hexagonal Ti2NbB6 [P6/mmm, #191] | phonons alone in r2SCAN, at 300 K | electron MFP at room temperature from r²SCAN 16.4 nm